Simulation summary

| formula | system | functional | remark | result |
|---|---|---|---|---|
| amorphous Al2O3 with 7.2 OH per nm² | reaction O-H* + RuO4 → O-RuO3(OH)*, 1.11 nm² cell | HSE06-D3(BJ)//r²SCAN+rVV10 | r2SCAN+rVV10 missed its lab check on barriers; includes a surface proton's move; one patch of a glass that a learned potential made; other bonds change too; the slab has a lower form | activation energy from the adsorbed state 1.47 eV |
| otherwise H-covered Si(110) | reaction GeCl2(g) → GeCl2* (addition to dangling bonds; the Ge atom bridges the two sites) at two bonded surface atoms (bare Si and bare Si), 1.25 nm² cell | HSE06-D3(BJ)//r²SCAN+rVV10 with a ωB97M-V cluster correction | r2SCAN+rVV10 missed its lab check on barriers; a barrierless path may exist; a lower path may exist | activation barrier relative to the adsorbed state 0.08 eV; apparent barrier referenced to separated reactants -0.70 eV; reverse activation energy 0.56 eV |